r²SCAN run on BaSr2MoN4 (space group Pmn21) finished: powder SHG coefficient = 8.89 pm/V, largest second-harmonic generation d coefficient for all-parallel polarisations = 14.0 pm/V, Miller δ = 0.137 pm/V
r2SCAN+U run on EuFeTeO6 (space group P-31c), 600 K finished: third-order force as a percentage of the second-order force for classical thermal displacements = 21, percent 4-phonon contribution to τ⁻¹ of heat-carrying phonons = 7, percentage of lattice thermal conductivity from wave-like tunnelling = 15
r²SCAN run on IrGe (space group Pnma) finished: linear strain along a (%) per 1% increase in volume = 0.12, axial strain ε_b (%) at a volume strain of 1% = 0.61, Δc/c_0 in percent at a ΔV/V_0 of 1% = 0.27
r²SCAN run on Mg9Si5 (space group P63/m) finished: Mg RMS displacement per axis at 298 K = 0.107 Å, Si RMS displacement per axis at 298 K = 0.098 Å